First-principles data

An ordered monolayer of the phosphonic acid C4H11O3P (R-PO(OH)2 → RPO3H* + H*, R = butyl, H* on a surface anion) on uncoated MgO(100) substrate (Γ = 4.55 molecules nm⁻², 2/cell) was studied in BEEF-vdW on rev-vdW-DF2 geometries (remark: this kind of calculation missed its lab check; such changes were mostly too negative; protons moved, so the layer isn't quite the equation's product; the molecules pull a cation off the surface, and may etch it), where its change in work function on coating (the step in the vacuum level, with no band bending) equals -0.58 eV.
A surface F atom (bonded to 2 Hf; 0.2 Å below the adsorbate-free surface's top heavy atom; one of 3 alike) beside intact adsorbed SiH(NMe2)3 on fluorinated (1̄11) face of monoclinic-phase HfO₂ carrying 18.3 fluorine atoms per square nanometer (θ = 0.76 nm⁻²) was studied in r2SCAN ΔSCF on r2SCAN+rVV10 geometries (remark: its lab check passed, but had no case like this; the surface is metastable, as it has a lower form; a bond of the surface opens), where its core-level F 1s binding energy (from the vacuum level of the adsorbate-free surface, calibrated to one measured line) equals 692.85 eV.
N on C's site with added H near the interface of nitrided SiO2 on the polar faces of 4H-SiC (6.4 Å into the 4H-SiC from interface 1, the Si face, (0001), of 4H-SiC against nitrided SiO2) was studied in HSE06 hybrid DFT (remark: one site in one model; its depth differs with its charge), where its net spin moment (charge state +2) equals 0.00 μB.
Within rev-vdW-DF2, the band of the rock of CH3 bonded to N (mixed with the antisymmetric deformation of CH3 bonded to N; the highest in wavenumber of 3 such; 3 modes per cell) at the reacting site after the step Ge-H* + Hf(NMe2)4 → Ge-Hf(NMe2)3* + HNMe2 on H-terminated Ge(100)-(2×1) (one H per dimer atom) (simulation cell of 1.3 nm²) (remark: not checked against measurements; the product may have lower forms) is found to have an infrared intensity (per cell, field normal to the surface) of 13 km/mol.
Randomly placed W atoms on Al sites in NiAl (Pm-3m) (11.8 per 100 lattice sites, or 24% of the Al sites, atoms at rest, averaged over directions) was studied in r2SCAN + Kubo-Greenwood on PBEsol geometries, where its residual resistivity equals 126 μΩ cm and its residual resistivity per defect concentration equals 11 μΩ cm per % of sites.
Within DD-PBE0 on HSE06 geometries, Zn on Ti's site in rutile TiO2 (P42/mnm) (charge -1, spin 1/2, about Cs symmetry, nucleus: Zn with 6 O at 2.05 to 2.11 Å, part of the defect, 2.11 Å from the atom with the most spin) (remark: this charge is never the stable one; the isotropic part lacks core polarization) is found to have an isotropic ⁶⁷Zn hyperfine coupling a of -10.1 MHz and an axial ⁶⁷Zn hyperfine coupling b (A∥ = a + 2b) of -0.63 MHz.
Within r2SCAN+rVV10, the etch step (*O)3Si(OH) + HF(g) + HF(g) → (*O)3SiF + HF(g) + H2O(g) (HF replacing OH, with a second HF as the proton's relay) on SiO₂ (amorphous) with 2.1 × 10¹⁴ OSiMe3/cm² and 2.1 × 10¹⁴ OH/cm² (Si site, reactant r(Si-O) = 1.60, 1.61, 1.62, 1.65 Å, rupture of the 1.62 Å bond, A_cell = 1.45 nm²) (remark: one patch of a glass that a learned potential made; one site of one small amorphous model) is found to have a highest occupied level of the slab (before the step, relative to vacuum) of -7.00 eV, a lowest unoccupied level of the slab (before the step, relative to vacuum) of -1.40 eV, a highest occupied level of the slab (after the step, with any gaseous product gone, relative to vacuum) of -6.84 eV and a lowest unoccupied level of the slab (after the step, with any gaseous product gone, relative to vacuum) of -1.28 eV.
Within HSE06 on r2SCAN+rVV10 geometries, a freestanding (111)-oriented Hf₀.₅Zr₀.₅O₂ thin film 3 cation layers thick, cut from the ferroelectric orthorhombic Pca2_1 phase (polar axis [001], Hf planes alternating with Zr planes, O → 2 F substitution at a coverage of 4 per 45 Å² on each surface) (remark: this method missed its lab check; it may have no barrier to the lower form; only metastable; the k-mesh can miss a band edge) is found to have an ionisation energy (from the bulk band edge, polarization's negative face) of 10.88 eV.
Within PBEsol ΔSCF on r2SCAN geometries, the zinc-vacancy pair (Zn_Ga–V_P) in GaP (charge +2, atom: Ga with 3 P at 2.29 to 2.30 Å, 2.9 Å from the defect) (remark: such values missed their lab check, which had only other elements; one k-point can split like atoms by about 0.3 eV) is found to have a core-level Ga 2p binding-energy shift (relative to the perfect crystal) of 1.03 eV.
Within ωB97X-D3(BJ), WBr₅ + SiCl₂ → W(SiBrCl₂)Br₄ (insertion, gas phase) (remark: the bond is only partly broken in the product) is found to have a Hirshfeld charge on the W in the product of 0.26 e and a Hirshfeld charge on the Si in the product of 0.22 e.
Within r2SCAN ΔSCF on r2SCAN+rVV10 geometries, a surface Ti atom (bonded to H and 5 N; 0.1 Å above the adsorbate-free surface's top heavy atom) beside the adsorbed product of the step MeOH → OMe* + H* (MeOH dissociates at a bond to H) on bare TiN (100) substrate (θ = 0.86 nm⁻²) (remark: its lab check passed, but had no case like this; the program warned about the relaxation's electronic state; the product may have lower forms) is found to have a core-level Ti 2p3/2 binding-energy shift (relative to the substrate's own line) of 0.31 eV, an initial-state part of the Ti 2p3/2 shift (relative to the substrate's own line) of 0.24 eV and a final-state (screening) part of the Ti 2p3/2 shift (relative to the substrate's own line) of 0.07 eV.
gaseous Hf2(C6H15NSi)2(NMe2)4 in the saturated vapor over solid Hf2(C6H15NSi)2(NMe2)4 (C6H15NSi has SMILES CC[Si]([N-2])(CC)CC) (P21/c molecular solid, 2 f.u. in each primitive cell, hypothetical packing borrowed from the analogous titanium compound) was studied in r2SCAN-D4//rev-vdW-DF2 (remark: the same calculation in rev-vdW-DF2 missed its lab check on differences between like compounds; melting and decomposition are ignored; this method overstates metal-organics' vapor pressures, on average over tenfold), where its mole fraction (at the temperature where the vapor pressure is 1 Torr) equals 1.
Within DFT-LDA, Hf₀.₅Zr₀.₅O₂ in the polar orthorhombic Pca2_1 phase (biaxially strained (-3%) (011) film, single Hf₁₆Zr₁₆O₆₄ SQS, coherent polarization reversal by exchange of the polar and nonpolar spacer layers) (remark: not checked against measurements) is found to have a switching barrier of 35.4 meV per formula unit and a spontaneous polarization (half the charge switched along c) of 60.6 μC/cm².
WC (P-6m2) (WC-type structure, in uniaxial strain normal to (11-20), lateral lattice held) was studied in DFT (PBEsol), where its true tensile stress (at 1.2% tensile strain) equals 8.42 GPa, its true tensile stress (at 3% tensile strain) equals 19.8 GPa, its true tensile stress (at 6% tensile strain) equals 35.7 GPa, its true tensile stress (at 9% tensile strain) equals 48.5 GPa, its true tensile stress (at 12% tensile strain) equals 58.5 GPa and its true tensile stress (at 15% tensile strain) equals 66.1 GPa.
Within HISS, yttrium-site scandium (Sc_Y) in C-type Y₂O₃ (Y site in a shell of 6 O, mean radius 2.28 Å, charge states 0 and -1 with net moments of 0 μB and 1 μB respectively) (remark: the host also self-traps holes; such values missed their lab check) is found to have an emission width at 0 K (hole capture at charge -1) of 0.58 eV.
Within RPBE, Nb (Im3̄m, no. 229) (under (110)[11̄0] shear, all other stress components relaxed) (remark: past the first instability in r2SCAN) is found to have a true shear stress (at 7% shear strain) of 3.14 GPa, a true shear stress (at 10.5% shear strain) of 4.87 GPa, a true shear stress (at 14% shear strain) of 6.72 GPa, a true shear stress (at 17.5% shear strain) of 8.13 GPa, a true shear stress (at 21% shear strain) of 8.71 GPa and a true shear stress (at 22.8% shear strain) of 8.57 GPa.
the aqueous cleavage of the Si-O bond of Si(C(CH3)3)(CH3)2-OSiH3 (a cluster model of a silylated oxide or low-k film) by H3PO4 (microsolvated by 3 additional H2O, c(etchant) = 1 mol/L, direct path without an adduct) was studied in ωB97M-V/C-PCM//B3LYP-D4 (remark: this method missed its lab check; the change with temperature is unreliable), where its log10 of the Eyring rate per bond in s⁻¹ (80 °C, 1 mol/L of etchant) equals -8.9 and its log10 of the Eyring rate per bond in s⁻¹ (160 °C, 1 mol/L of etchant) equals -6.6.
the reaction MoO2(acac)2* → MoO2(acac)* + acac* on Mo(110) precovered with 1.1 acac per nm² (1.75 nm² cell, acac: acetylacetonate) was studied in optB88-vdW//rev-vdW-DF2 (remark: the same calculation in rev-vdW-DF2 missed its lab check on clean surfaces' barriers; the program warned about an electronic state; the barrier may be far too high, as the path may not begin at the reactant's lowest pose; the search may have missed a lower arrangement of the layer), where its activation barrier from the adsorbed reactant equals 0.52 eV.
Within r2SCAN+rVV10, a C atom (bonded to 2 H, N and C) of intact adsorbed HNEtMe on clean α-Al₂O₃(0001) surface (θ = 0.73 nm⁻²) is found to have a shortest bond length C-H of 1.09 Å, a longest bond length C-H of 1.10 Å, a bond length C-N of 1.49 Å, a bond length C-C of 1.51 Å and a height above the adsorbate-free surface's top heavy atom of 2.9 Å.
Within r2SCAN meta-GGA, the aluminum-carbon pair (Al_Si–C_Si) in beta-Si₃N₄ (spin-polarized, total moment 0 μB at charge state -1 and 1 μB at charge state -2) (remark: the pair isn't bound at some charges; such barriers missed their lab check, and real ones can be far lower) is found to have a classical capture barrier from the configuration-coordinate curves (electron capture at charge -1) of 0.16 eV.
Within rev-vdW-DF2, CH₂CH* → CH₂* + CH* on Co/Si-terminated CoSi₂(110) (remark: this method missed its lab check) is found to have an activation barrier from the adsorbed reactant of 1.16 eV.
The band of the symmetric Ru-C stretch of CH bonded to two C and Ru (one mode per cell) at the reacting site after the step RuCp2 → Ru(C5H5)* + C5H5* on adsorbate-free Cu(111) (simulation cell of 0.9 nm²) was studied in DFT (PBEsol) (remark: such values missed their lab check in r2SCAN+rVV10; the product may have lower forms), where its harmonic wavenumber equals 388 cm-1.
Si(111):F with one F on every top-layer Si atom, plus 5.2 adsorbed F per nm² (cell area 1.15 nm²) was studied in rev-vdW-DF2//r2SCAN+rVV10 (remark: a rebuilt layer, which a real surface needn't reach; r2SCAN+rVV10 missed its lab check on level shifts), where its shift of the vacuum level from the unmodified surface (against the potential deep in the slab) equals -0.22 eV.
An ordered monolayer of the aminosilane C10H16F9NSi (O-H* + R-SiMe2(NMe2) → O-SiMe2R* + HNMe2, R = 1H,1H,2H,2H-perfluorohexyl) on fully OH-capped 4H-SiC(0001) surface, one OH per topmost Si (Γ = 2.04 molecules nm⁻², 1/cell) was studied in rev-vdW-DF2 (remark: this kind of calculation missed its lab check; on the hexagonally stacked one of this polytype's two terraces; such changes were mostly too negative; the uncoated slab has two close forms, which differ in work function), where its change in work function on coating (the step in the vacuum level, with no band bending) equals 0.51 eV.